Computed values

r2SCAN meta-GGA gives Sr₃CaIrO₆ in R-3c, #167 a quadrupole coupling size (Ca) of 5.69 MHz, a highest NQR line (Ca) of 1.22 MHz, a field gradient Vzz (O) of 9.34 ×10²¹ V/m², a field gradient's asymmetry (O) of 0.10, a quadrupole coupling size (O) of 5.78 MHz and a highest NQR line (O) of 1.73 MHz.
r2SCAN meta-GGA gives Y₆ZnSe₂S₃ in C2/m, #12 a states at the Fermi level of 0.34 per eV per atom.
r2SCAN meta-GGA gives Tl2Mn2TiS6 in C2/m a mean Bader basin volume (Tl) of 29.2 Å³, a mean Bader basin volume (Mn) of 10.0 Å³, a mean Bader basin volume (Ti) of 8.9 Å³ and a mean Bader basin volume (S) of 25.6 Å³.
r2SCAN+rVV10 shifted to the HSE06 gap gives C₁₃H₁₇ClN₂O₃S in P-1, #2 a refractive index at 589 nm (at 29° from a) of 1.60, a refractive index at 589 nm (at 23° from c) of 1.95 and a refractive index at 589 nm (at 19° from b) of 2.05.
r2SCAN meta-GGA gives Nb₃PTe₃ in P6₃/m, #176 an electrons per atom (filled shells, Te 5p) of 4.1 and a band centre from the Fermi level (filled shells, Te 5p) of -3.62 eV.
r2SCAN meta-GGA gives NaInSiF₆ in P312, #149 a nearest neighbours (Si–F) of 1.70 Å, a nearest neighbours (Na–F) of 2.28 Å and a nearest neighbours (In–F) of 2.78 Å.
r2SCAN meta-GGA gives Ca₂NiIrN₂ in P4₂/mnm, #136 a quadrupole coupling size (N) of 1.94 MHz and a highest NQR line (N) of 1.49 MHz.
r2SCAN+U gives Sr3MnTiO7 in I4mm an electron effective mass of 0.43 m_e.